When LaFe5 in No. 191 is calculated with r2SCAN meta-GGA, the density of states within about 0.2 eV of the Fermi energy is 0.858 states/eV per atom, the spin polarization P close to the Fermi level is -66.74 % and the maximum atom-resolved spin moment is 2.729 μB. We ran PET-OMat-S (machine-learned potential) on PbGeSTe in No. 160 and found that its min. optical phonon freq. at Γ (imag. as negative) is 44.89 cm⁻¹.